According to r²SCAN, PtTh in Pm3̄m has a magnetic moment of 0.00 μB per atom.
According to r²SCAN+rVV10, O-form phosphoric anhydride has a formation enthalpy of -2.15 eV per atom. In the lab, it shows a formation enthalpy of -3096 kJ/mol for P4O10 (orthorhombic, 298 K).